1. fluorinated MgO(111) (13.1 nm⁻² bridging F) after adsorption of 4.4 nm⁻² HF, cell area 0.92 nm²: HSE06//r2SCAN+rVV10 (remark: a rebuilt layer, which a real surface needn't reach) VBM of the upper half of the slab vs. vacuum -7.85 eV, LUMO level of the upper half of the slab relative to vacuum -1.42 eV
2. the reaction Al(Me-amd)I2* → AlI2* + Me-amd* on Al/Cu-terminated θ-CuAl2(101), Me-amd: N,N'-dimethylacetamidinate: harmonic transition-state theory on RPBE//rev-vdW-DF2 (remark: a lower minimum than the products' lies just after the saddle) log10 of the reverse rate constant in s⁻¹ at 300 °C, per site at unit coverages 10.9